Computed values

Calculations on monoclinic La<sub>2</sub>BeO<sub>4</sub> (No. 14) with an optimally tuned hybrid (PBE-based) yield a tuned fraction of short-range exact exchange of 25.4 % and a spread of the Wannier function used for tuning of 1.46 Å².